DFT results

Compound & System & Functional & Remark & Result \\
\hline
a-HfO$_{2}$ slab with 6.7 surface OH per nm² & tetrakis(dimethylamido)hafnium adsorbed on a full inhibitor layer of dichlorodimethylsilane (bound by SiMe2Cl2 + H* → SiC2H6Cl* + HCl; 3.3 per nm²), less one molecule per cell,, cell footprint 1.19 nm² & optB88-vdW//r2SCAN+rVV10 & not checked against measurements; one patch of a glass that a learned potential made & molecular adsorption energy (negative if bound) -0.99 eV \\
amorphous MoO3 with 4.1 OH per nm² (a model of molybdenum's native oxide), carrying the product of Ru(cymene)(chd) → Ru(cymene)* + chd & H2 adsorbed, surface cell area 1.46 nm², p = 10 Pa & transition-state theory on HSE06-D3(BJ)//r2SCAN+rVV10 & not checked against measurements; includes a rearrangement of the surface; one patch of a glass that a learned potential made; the precursor's own reaction is doubtful & log10 of the equilibrium fractional coverage by the intact molecule, ignoring reactions (250 °C) -4.0 \\
clean Co(0001) surface & reaction Ru(EtCp)2 → C14H17Ru* + H* (by C-H scission; Ru(EtCp)2 = bis(ethylcyclopentadienyl)ruthenium) at a full inhibitor layer of butylphosphonic acid (bound by BuPO3H2 → PC4H10O3* + ½ H2; 5.4 per nm²), surface cell area 1.47 nm², p = 10 Pa & transition-state theory on optB88-vdW//r2SCAN+rVV10 & not checked against measurements; a structure isn't fully relaxed; a surface atom is drawn up, over an unknown barrier; from a constrained structure, not a true saddle; the inhibitors move aside, over an unknown barrier; with estimated vibrations & log10 of the rate constant of the reaction from the adsorbed state in s⁻¹ (250 °C) -39.9 \\
hydroxylated monoclinic ZrO2(-111), with 4.5 bridging OH per nm², carrying the product of O-H* + RuCpEt(CO)2 → O-RuEt(CO)2* + CpH & H2 adsorbed, cell footprint 1.33 nm² & r2SCAN+rVV10 & the reference surface relaxed to a lower form & change in the cell's dipole moment on adsorption (positive if its positive end points outward) 0.00 e Å; zero-point correction to the adsorption energy 0.05 eV; harmonic entropy of adsorption (250 °C, 1 bar) -68 J/(mol K) \\
clean Mo(110) surface & reaction Mo(CO)6 → Mo(CO)5* + CO* at a full inhibitor layer of 3-hexyne (bound by hexyne → C6H9* + ½ H2; 3.3 per nm²), less one molecule per cell,, surface cell area 1.54 nm², p = 10 Pa & transition-state theory on r2SCAN+rVV10 & not checked against measurements; from a constrained structure, not a true saddle; other bonds change too; the inhibitors move aside, over an unknown barrier; the top may be a constrained point on the way into the layer; with estimated vibrations & log10 of the reverse rate constant in s⁻¹ (250 °C) -18.3; log10 of the reaction probability per collision (250 °C) -1.3 \\
a-SiO$_{2}$ slab with 4.1 surface OH per nm² & reaction O-H* + SiH2I2 → O-SiH2I* + HI at a full inhibitor layer of (dimethylamino)trimethylsilane (bound by SiMe3(NMe2) + H* → SiC3H9* + C2H7N; 2.8 per nm²), surface cell area 1.45 nm², p = 10 Pa & transition-state theory on rev-vdW-DF2//r2SCAN+rVV10 & not checked against measurements; one patch of a glass that a learned potential made; the slab has a lower form; with estimated vibrations & log10 of the net rate per site in s⁻¹, ignoring competing reactions (250 °C) -13.8; log10 of the net rate per site in s⁻¹, ignoring competing reactions (400 °C) -11.0; log10 of the net rate per site in s⁻¹, ignoring competing reactions (550 °C) -9.2 \\
clean TiN(100) surface & tris(methylcyclopentadienyl)yttrium adsorbed on a full inhibitor layer of butanethiol (bound by BuSH → C4H9S* + ½ H2; 5.6 per nm²), cell footprint 1.78 nm² & optB88-vdW//r2SCAN+rVV10 & not checked against measurements; its electronic state is in doubt; the reference layer relaxed to a lower form & molecular adsorption energy (negative if bound) -0.76 eV \\
Co native oxide surface model: wurtzite CoO(0001), 5.7 OH/nm², all bridging & reaction C3H9Si* + H2O → C3H10OSi + H* at a full inhibitor layer of (dimethylamino)trimethylsilane (bound by SiMe3(NMe2) + H* → SiC3H9* + C2H7N; 2.8 per nm²), surface cell area 1.40 nm², p = 10 Pa & transition-state theory on rev-vdW-DF2//r2SCAN+rVV10 & r2SCAN+rVV10 missed its lab check on layers' densities and losses; a higher saddle may lie on the way; a lower path may exist; includes a rearrangement of the surface; the saddle covers only part of the step; this method nearly closes the oxide's gap; with estimated vibrations & log10 of the rate constant of the reaction from the adsorbed state in s⁻¹ (250 °C) 0.9 \\
pristine Cu(111) compared to a-SiO$_{2}$ with a surface OH density of 4.1 per nm² & initial uptake of trihydrido(trimethylamine)aluminium with no inhibitor, at 10 Pa precursor & transition-state theory on r2SCAN+rVV10 (no better than guessing on published processes) & this method missed its lab check on sticking probabilities; first steps on ideal surfaces, not a film's selectivity; one patch of a glass that a learned potential made; the slab has a lower form; this approach missed its lab check on selectivity; uptake on Cu(111) may be too high & log10 of the uptake rate on Cu(111) over that on SiO2 (150 °C) 0.0; log10 of the uptake rate on Cu(111) over that on SiO2 (250 °C) 0.0; log10 of the uptake rate on Cu(111) over that on SiO2 (350 °C) 0.1 \\
a-Al$_{2}$O$_{3}$ slab with 7.2 surface OH per nm² & reaction O-H* + GaCl3 → O-GaCl2* + HCl, surface cell area 1.11 nm², p = 10 Pa & transition-state theory on optB88-vdW//r2SCAN+rVV10 & r2SCAN+rVV10 missed its lab check on sticking probabilities; includes a surface proton's move; one patch of a glass that a learned potential made; other bonds change too; the saddle covers only part of the step; the slab has a lower form & log10 of the net rate per site in s⁻¹, ignoring competing reactions (150 °C) -2.0; log10 of the net rate per site in s⁻¹, ignoring competing reactions (250 °C) 0.7; log10 of the net rate per site in s⁻¹, ignoring competing reactions (350 °C) 2.5; log10 of the net rate per site in s⁻¹, ignoring competing reactions (450 °C) 3.5 \\
tungsten (110) surface with an ordered (2×1) oxygen adlayer in three-fold hollows at half-monolayer coverage & tetrakis(dimethylamido)hafnium adsorbed on a full inhibitor layer of butanethiol (bound by BuSH → C4H9S* + ½ H2; 5.3 per nm²), less one molecule per cell,, surface cell area 1.70 nm², p = 10 Pa & transition-state theory on optB88-vdW//r2SCAN+rVV10 & not checked against measurements; the reference layer relaxed to a lower form; with estimated vibrations & log10 of the equilibrium fractional coverage by the intact molecule, ignoring reactions (250 °C) -8.0 \\
clean Cu(111) surface & reaction [C4H9S]* + AlHMe2 → Me* + [C4H9S]AlHMe (AlHMe2 = hydridodimethylaluminium) at a full inhibitor layer of butanethiol (bound by BuSH → C4H9S* + ½ H2; 6.1 per nm²), cell footprint 1.48 nm² & r2SCAN+rVV10 & not checked against measurements & reaction energy (from the separated reactants to the separated products) 1.07 eV \\
H-terminated Si$_{0.5}$Ge$_{0.5}$(100)-(2×1) (one H per dimer atom) & reaction MoOCl4 → MoCl4* + O*, cell footprint 1.22 nm² & rev-vdW-DF2//r2SCAN+rVV10 & r2SCAN+rVV10 missed its lab check on barriers; a higher saddle may lie on the way; one random arrangement of the alloy; other bonds change too & transition-state energy (relative to the separated reactants) 0.19 eV \\
clean Pt(111) surface & reaction Hf(MeCp)2Me(OMe) → C14H19HfO* + H* (by C-H scission; Hf(MeCp)2Me(OMe) = methoxo(methyl)bis(methylcyclopentadienyl)hafnium), surface cell area 1.07 nm², p = 10 Pa & transition-state theory on r2SCAN+rVV10 & this method missed its lab check on sticking probabilities; its electronic state is in doubt; with estimated vibrations & log10 of the prefactor of the reaction from the adsorbed state in s⁻¹ (250 °C) 13.1; log10 of the rate constant of the reaction from the adsorbed state in s⁻¹ (250 °C) 6.2 \\
(110)-oriented silicon terminated with one hydrogen per topmost surface atom & reaction Si3H8 → SiH(SiH3)2* + H* (opening one of the surface's Si-Si bonds), cell footprint 1.25 nm² & r2SCAN+rVV10 & this method missed its lab check on barriers & activation barrier (from the adsorbed state) 2.49 eV; transition-state energy (relative to the separated reactants) 2.16 eV \\
clean Ru(0001) surface & reaction RuCpEt(CO)2 → Ru(C5H5)Et(CO)* + CO* (RuCpEt(CO)2 = dicarbonyl(cyclopentadienyl)(ethyl)ruthenium) at a full inhibitor layer of butanethiol (bound by BuSH → C4H9S* + ½ H2; 5.7 per nm²), less one molecule per cell,, surface cell area 1.57 nm², p = 10 Pa & transition-state theory on optB88-vdW//r2SCAN+rVV10 & not checked against measurements; from a constrained structure, not a true saddle; the inhibitors move aside, over an unknown barrier; the top may be a constrained point on the way into the layer; with estimated vibrations & log10 of the net rate per site in s⁻¹, ignoring competing reactions (150 °C) -11.4 \\
AlN(0001), with NH2 on three in four of the top Al atoms and NH3 on the rest, carrying the product of RuCpEt(CO)2 → Ru(C5H5)Et(CO)* + CO & H2 adsorbed, 1.00 nm² cell & r2SCAN+rVV10 & the polar slab has an unscreened field; the precursor's own reaction is doubtful & shortest distance from the molecule's H to the surface's O 2.94 Å; net Bader charge of the adsorbed molecule 0.00 e \\
amorphous Si3N4 with 4.3 NH2 and 4.3 NH per nm² & reaction N-H* + Ru(acac)2(CO)2 → N-Ru(acac)(CO)2* + Hacac (Ru(acac)2(CO)2 = bis(acetylacetonato)dicarbonylruthenium), 2.33 nm² cell, gas at 10 Pa & transition-state theory on HSE06-D3(BJ)//r2SCAN+rVV10 & r2SCAN+rVV10 missed its lab check on sticking probabilities; its edge-sharing tetrahedra may be unusually reactive; one patch of a glass that a learned potential made; the saddle may be that of another motion; the slab has a lower form & log10 of the net rate per site in s⁻¹, ignoring competing reactions (150 °C) -7.2; log10 of the net rate per site in s⁻¹, ignoring competing reactions (250 °C) -5.7; log10 of the net rate per site in s⁻¹, ignoring competing reactions (350 °C) -5.1; log10 of the net rate per site in s⁻¹, ignoring competing reactions (450 °C) -4.8 \\
bare WC(0001), ending in W & reaction HfCl4 → HfCl3* + Cl* at a full inhibitor layer of aniline (bound by aniline → C6H6N* + ½ H2; 3.4 per nm²), 0.88 nm² cell & r2SCAN+rVV10 & the inhibitors move aside, over an unknown barrier; the layer has a lower form & Bader charge of the reacting Hf atom at the transition state 2.35 e; Bader charge of the reacting Cl atom at the transition state -0.66 e \\
clean NiSi(010) facet (space group No. 62 in the Pnma setting, shortest lattice vector b) & MoO2Cl2 adsorbed, cell footprint 1.13 nm² & transition-state theory on r2SCAN+rVV10 & not checked against measurements; a structure isn't fully relaxed; includes a rearrangement of the surface; the adsorbed molecule has a nearly broken bond; the slab has a lower form & Arrhenius activation energy of molecular desorption (250 °C) 3.88 eV; log10 of the prefactor of molecular desorption in s⁻¹ (250 °C) 17.8; log10 of the rate constant of molecular desorption in s⁻¹ (150 °C) -28.5; log10 of the rate constant of molecular desorption in s⁻¹ (250 °C) -19.6; log10 of the rate constant of molecular desorption in s⁻¹ (350 °C) -13.6; log10 of the rate constant of molecular desorption in s⁻¹ (450 °C) -9.3 \\
non-crystalline RuO$_{2}$ skin on Ru(0001) carrying 3.8 OH groups per nm² (native oxide of ruthenium, modelled) & reaction O-H* + Hf(NMe2)4 → O-Hf(NMe2)3* + HNMe2 (Hf(NMe2)4 = tetrakis(dimethylamido)hafnium) at a full inhibitor layer of pyridine (bound by pyridine → pyridine*; 1.9 per nm²), less one molecule per cell,, cell footprint 1.57 nm² & r2SCAN+rVV10 & not checked against measurements; from a constrained structure, not a true saddle; one patch of a glass that a learned potential made & transition-state energy (relative to the separated reactants) -2.92 eV; shift of the transition-state energy by the inhibitor (inhibited less uninhibited surface, each at its best site) 0.41 eV \\
clean Rh(111) surface & tetrakis(dimethylamido)hafnium adsorbed on a full inhibitor layer of (dimethylamino)trimethylsilane (bound by SiMe3(NMe2) → SiC5H14N* + ½ H2; 2.0 per nm²), less one molecule per cell,, surface cell area 0.99 nm², p = 10 Pa & transition-state theory on optB88-vdW//r2SCAN+rVV10 & not checked against measurements; its electronic state is in doubt; r2SCAN+rVV10's magnetism here may be an artefact; with estimated vibrations & log10 of the equilibrium fractional coverage by the intact molecule, ignoring reactions (250 °C) -3.2 \\